Computed values

| Crystal | Symmetry | Case | Functional | Remark | Result |
|---|---|---|---|---|---|
| W5Ta7 | Cmmm, #65 | - | HSE | - | DOS within ~0.4 eV of EF 0.677 states/eV per atom |
| AuPd2Cr | P4/mmm, #123 | neutral Au-on-Pd antisite (Au_Pd), 32-atom cell | GGA-PBEsol | - | DOS within ~0.4 eV of EF 0.859 states/eV per atom; electron spin polarization in an energy window around EF 78.05 %; total magnetic moment per cell 27.04 Bohr magnetons; maximum local spin moment 3.215 Bohr magnetons |
| Au3Ba2Si | Pmm2, #25 | - | r²SCAN+rVV10+SOC | - | DOS within ~0.4 eV of EF 0.521 states/eV per atom |
| Zn3RhIr2Y3 | P-62m, #189 | Pd dopant on an Ir site (Pd_Ir), 25% Pd | HSE | - | DOS within ~0.4 eV of EF 0.422 states/eV per atom |
| Pt5Pd3 | P4/mmm | neutral Pd vacancy (site 2 of 2), 32-atom cell | SG4 | - | DOS within ~0.4 eV of EF 1.537 states/eV per atom |
| In3Sc10Te3 | P-62m, #189 | - | HSE | - | DOS within ~0.4 eV of EF 0.586 states/eV per atom |
| Ga5Ti2 | P4/mbm, #127 | neutral Ga-on-Ti antisite (Ga_Ti), 42-atom cell | GGA-PBEsol | - | DOS within ~0.4 eV of EF 0.516 states/eV per atom |
| Y3NiAl3Ge2 | P31m | Ga substituting for Ge, 1 in 6 | v2-sregTM | - | DOS within ~0.4 eV of EF 0.433 states/eV per atom |
| Mn2CoGe | P4/mmm | In substituting for Ge, 1 in 8 | LDA | - | DOS within ~0.4 eV of EF 1.139 states/eV per atom; electron spin polarization in an energy window around EF 1.73 %; total magnetic moment per cell 38.86 Bohr magnetons; maximum local spin moment 2.097 Bohr magnetons |
| Al10CuCoW4 | P4/mmm, #123 | Re dopant on a W site (Re_W) (next to 8 Al and 4 Cu), 12.5% Re | r²SCAN | - | DOS within ~0.4 eV of EF 0.276 states/eV per atom; electron spin polarization in an energy window around EF -37.26 %; total magnetic moment per cell 3.342 Bohr magnetons; maximum local spin moment 1.602 Bohr magnetons |
| InNi4Ca2Si3 | P-4m2, #115 | neutral Si-on-Ni antisite (Si_Ni) (site 3 of 3), 30-atom cell | HSEsol | - | DOS within ~0.4 eV of EF 0.374 states/eV per atom |
| ScHfCoZn | P4mm | - | HSEsol | doubtful: the cell isn't fully relaxed | DOS within ~0.4 eV of EF 0.451 states/eV per atom; electron spin polarization in an energy window around EF 15.60 %; maximum local spin moment 1.713 Bohr magnetons |
| TiZr2NaF11 | C2/m, #12 | Cl dopant on a F site (Cl_F) (site 1 of 5), 1 in 22 | GGA-PBEsol | - | DOS within ~0.4 eV of EF 0.328 states/eV per atom; electron spin polarization in an energy window around EF 80.74 %; total magnetic moment per cell 4 Bohr magnetons; maximum local spin moment 1.265 Bohr magnetons |
| Cu2VTa3 | Amm2, #38 | - | GGA-PBEsol | - | DOS within ~0.4 eV of EF 0.798 states/eV per atom; enthalpy of mixing ΔH_mix from the Fmmm end members V2Cu and Ta2Cu 28.90 meV per atom |
| Pt2Ti2Se5Te3 | P3m1, #156 | neutral Se vacancy (V_Se) (site 1 of 5), 36-atom cell | r²SCAN+D3(BJ) | - | DOS within ~0.4 eV of EF 0.400 states/eV per atom; electron spin polarization in an energy window around EF 24.40 %; total magnetic moment per cell 2.334 Bohr magnetons; maximum local spin moment 0.708 Bohr magnetons |
| Al4Cu2Ir2Ru | C2, #5 | Mn dopant on a Ru site (Mn_Ru), 1 in 4 | GGA-PBEsol | - | DOS within ~0.4 eV of EF 0.625 states/eV per atom; electron spin polarization in an energy window around EF 4.13 %; total magnetic moment per cell 1.846 Bohr magnetons; maximum local spin moment 1.185 Bohr magnetons |
| TaPt4Zn3 | P4/mmm | Ga substituting for Zn (site 2 of 2), 8.33% Ga | HSE | - | DOS within ~0.4 eV of EF 0.257 states/eV per atom |
| TaTi5N6 | C2/m, #12 | - | r²SCAN | - | DOS within ~0.4 eV of EF 0.435 states/eV per atom |
| PdLa2Si3 | Fmmm, #69 | Y dopant on a La site (Y_La) (next to 4 Pd and 8 Si), 1 in 8 | GGA-PBEsol | - | DOS within ~0.4 eV of EF 0.450 states/eV per atom |
| Co3Fe2Mn3 | Pmm2, #25 | - | v2-sregTM | doubtful | DOS within ~0.4 eV of EF 1.099 states/eV per atom; electron spin polarization in an energy window around EF 9.14 %; maximum local spin moment 1.739 Bohr magnetons |
| TiB (titanium monoboride) | Pnma, #62 | Ga dopant on a B site (Ga_B), 25% Ga | r²SCAN | - | DOS within ~0.4 eV of EF 0.539 states/eV per atom |
| Ni2LaSi2 | P4/nmm, #129 | neutral La vacancy (V_La), 30-atom cell | rVV10 | - | DOS within ~0.4 eV of EF 0.620 states/eV per atom |
| Zn2YbAs2 | P-3m1, #164 | neutral Yb vacancy (V_Yb), 30-atom cell | HSE03 | doubtful | DOS within ~0.4 eV of EF 0.449 states/eV per atom |
| CsF2 | I4/mmm, #139 | - | r²SCAN+D3(BJ) | - | DOS within ~0.4 eV of EF 0.564 states/eV per atom |
| Zn2Sc | P-62m, #189 | neutral Zn vacancy (V_Zn) (next to 3 Sc and 6 Zn), 27-atom cell | HSE | - | DOS within ~0.4 eV of EF 0.441 states/eV per atom |
| NiPtFe2 | I4/mmm, #139 | Ru dopant on a Fe site (Ru_Fe), 1 in 16 | GGA-PBEsol | - | DOS within ~0.4 eV of EF 0.836 states/eV per atom; electron spin polarization in an energy window around EF -17.53 %; maximum local spin moment 2.861 Bohr magnetons |
| Mg2EuSb2 | P-3m1, #164 | As dopant on a Sb site (As_Sb), 8.33% As | SCAN+rVV10 | - | DOS within ~0.4 eV of EF 1.217 states/eV per atom; electron spin polarization in an energy window around EF 99.22 %; total magnetic moment per cell 42 Bohr magnetons; maximum local spin moment 6.654 Bohr magnetons |
| Nb (columbium) | Im-3m, #229 | - | optPBE-vdW | - | DOS within ~0.4 eV of EF 1.441 states/eV per atom |
| CuBSe2 | C2/m, #12 | I dopant on a Se site (I_Se) (3-fold site), 1 in 16 | HSE | - | DOS within ~0.4 eV of EF 0.169 states/eV per atom |
| Cr4WHf | F-43m, #216 | Mn dopant on a Cr site (Mn_Cr), 1 in 16 | BLYP | - | DOS within ~0.4 eV of EF 1.165 states/eV per atom |
| ZnCo11Al6Si12 | P31m | - | LDA | - | DOS within ~0.4 eV of EF 0.254 states/eV per atom |
| Zr5Sc3N8 | R-3m, #166 | neutral Zr vacancy (V_Zr) (site 2 of 3), 32-atom cell | GGA-PBEsol | - | DOS within ~0.4 eV of EF 0.213 states/eV per atom |